Computed values

At the r²SCAN level, TlPS2Se2 in No. 1 (lattice parameters set to InPS2Se2 values) shows a mean nearest-neighbor separation of 2.191 Å and an average of the 4 shortest interatomic distances from the Tl site of 2.642 Å.